First-principles data

HSE06 on r²SCAN geometries predicts that an O atom (bonded to 3 In and 1 Zn; 3.52 Å from the defect) at an O vacancy (charge +2; the missing O was bonded to 1 Ga and 2 Zn; nearest metals Zn at 2.3 Å, Ga at 2.3 Å, Ga at 3.0 Å, Zn at 3.2 Å and Ga at 3.8 Å) in amorphous InGaZnO4 of low density (5.53 g/cm³) (remark: such values missed their lab check; a learned potential made the glass; includes a lasting rearrangement of the glass) has a C_Q (e²qQ/h) of ¹⁷O of -3.33 MHz.